α-Pt2Si(112)/cubic GaAs(110) junction / r²SCAN+rVV10 / smallest cross-interface atomic separation 2.47 Å / interface dipole Δ 0.768 eV